Calculated properties

## Ge3 Se4 Sn3 Te2 (Cm, No. 8)
PBEsol results
compression modulus: 41 GPa

## ruthenium carbide RuC₂ (Immm, No. 71)
HSE06 results
compression modulus: 283 GPa

## ordered Sr₀.₅Ca₀.₅HgSn (P3m1, No. 156)
PET-OMAD-S (machine-learned potential) results
compression modulus: 45 GPa

## intermetallic ScPtPdZn (I4̄m2, No. 119)
MACE-MPA-0 (machine-learned potential) results
compression modulus: 142 GPa

## ordered ZnS₀.₂₅Se₀.₅Te₀.₂₅ (R3m, No. 160)
PBEsol results
compression modulus: 63 GPa

## Bi1 Sb1 Sn1 Zn1 (R3m, No. 160)
PET-OMat-S (machine-learned potential) results
compression modulus: 36 GPa

## Cd2 Se1 Te5 Zn4 (P3m1, No. 156)
PET-OMAD-S (machine-learned potential) results
compression modulus: 46 GPa

## calcium platinum gallium nitride Ca₂PtGaN (P4/mmm, No. 123)
PBEsol results
compression modulus: 76 GPa

## beryllium magnesium tin arsenide BeMgSn₂As₄ (I4̄2m, No. 121)
rVV10 results
compression modulus: 53 GPa

## ordered Sr₀.₈Ca₀.₂O (I4/m, No. 87)
SevenNet-l3i5 (machine-learned potential) results
compression modulus: 85 GPa

## ordered Zn₀.₅Cd₀.₅Al₂O₄ (C2/m, No. 12)
MACE-MPA-0 (machine-learned potential) results
compression modulus: 186 GPa

## calcium palladium silver phosphide Ca₂PdAgP₂ (P6̄m2, No. 187)
MACE-MPA-0 (machine-learned potential) results
compression modulus: 69 GPa

## Al2 H3 Rb3 Sb3 Sc1 (R3, No. 146)
PET-OMat-S (machine-learned potential) results
compression modulus: 22 GPa

## vanadium platinum nitride V₃PtN (Pm3̄m, No. 221)
PBEsol results
compression modulus: 273 GPa

## CaCu2Zn2B (P4/mmm)
HISS results
compression modulus: 87 GPa

## intermetallic Hf₂WIn (P4/mmm, No. 123)
PBEsol results
compression modulus: 140 GPa